Computed values

Compound  Functional  Remark  Result
CdTe (111)B grown on BaMg2Sb2 (0001)  r2SCAN+rVV10  -  ideal work of separation (W_sep) 0.925 J m-2; shortest interatomic distance across the interface 2.77 Å; interface dipole 0.708 eV
P-62m TaN(10-11) on Pna21 MgSiN2(010)  r2SCAN+rVV10  this method failed a lab check: work of separation  ideal work of separation (W_sep) 2.27 J m-2
SnO2 (100) grown on InSb (110)  r2SCAN+rVV10  -  ideal work of separation (W_sep) 0.944 J m-2; shortest interatomic distance across the interface 2.16 Å; interface dipole 1.44 eV
Ar (100) grown on PbS (100)  r2SCAN+rVV10  -  ideal work of separation (W_sep) 0.133 J m-2; shortest interatomic distance across the interface 3.67 Å; interface dipole -0.0999 eV
NaBr (100) grown on MgSiAs2 (001)  r2SCAN+rVV10  -  ideal work of separation (W_sep) 0.265 J m-2; shortest interatomic distance across the interface 2.78 Å; interface dipole -1.96 eV
MoO3 (100) grown on CuAlTe2 (001)  r2SCAN+rVV10  -  ideal work of separation (W_sep) 0.130 J m-2; shortest interatomic distance across the interface 3.13 Å; interface dipole 1.45 eV
Fm-3m KI(100) on Pnma GeSe(001)  r2SCAN+rVV10  -  ideal work of separation (W_sep) 0.169 J m-2; shortest interatomic distance across the interface 3.40 Å; interface dipole -0.362 eV
Ir (111) grown on Pd7Se4 (010)  r2SCAN+rVV10  -  ideal work of separation (W_sep) 2.82 J m-2; shortest interatomic distance across the interface 2.46 Å; contact potential across the interface 0.540 eV
LaS (100) grown on TaB2 (10-11)  r2SCAN+rVV10  -  ideal work of separation (W_sep) 1.95 J m-2; shortest interatomic distance across the interface 2.60 Å; contact potential across the interface -2.47 eV
BeSiN2 (010) grown on monoclinic HfO2 (10-1)  r2SCAN+rVV10  -  ideal work of separation (W_sep) 2.00 J m-2; shortest interatomic distance across the interface 1.59 Å; interface dipole 1.28 eV
BL YTe3  r2SCAN+rVV10  this method failed a lab check: work of separation  work of adhesion (W_ad) 0.375 J m-2
WSi2 (001) grown on AlGaN2 (010) [wurtzite (10-10)]  r2SCAN+rVV10  this method failed a lab check: work of separation  ideal work of separation (W_sep) 3.11 J m-2
Sb (0001) on top of NbN (001)  r2SCAN+rVV10  -  separation work 0.920 J m-2; adhesion work (no more than twice the surface energy of the metal) 0.601 J m-2; contact angle (CA) 0 deg; interfacial spacing d 2.74 Å
KBr (100) grown on Rb2CaH4 (001)  r2SCAN+rVV10  -  ideal work of separation (W_sep) 0.362 J m-2; shortest interatomic distance across the interface 2.93 Å; interface dipole 0.895 eV
F-43m AlAs(110) on Pbam Ca2SnO4(101)  r2SCAN+rVV10  -  ideal work of separation (W_sep) 1.34 J m-2; shortest interatomic distance across the interface 1.76 Å; interface dipole 1.88 eV
Pb2ZrTiO6 (110) [perovskite (100)] grown on BaMg2Bi2 (0001)  r2SCAN+rVV10  -  ideal work of separation (W_sep) 1.30 J m-2; shortest interatomic distance across the interface 2.02 Å; interface dipole -0.955 eV